O-deficient site (V_O) with added N close to the a-Al2O3/a-In3GaZn2O8 interface, 0.6 Å from interface 2 on the amorphous In3GaZn2O8 side / TASK (remark: one site in one model; the same calculation in HSE06 missed its lab check) / Et − Ev (0/-1), a-In3GaZn2O8: 1.01 eV
O-deficient site (V_O) with added N close to the a-HfO2/a-In3GaZn2O8 interface, 2.9 Å from interface 1 on the amorphous In3GaZn2O8 side / HSE06 (remark: one site in one model; the glass itself may hold the carrier; includes a wider rearrangement of the stack; this method missed its lab check) / Et − Ev (+3/+2), a-In3GaZn2O8: 1.32 eV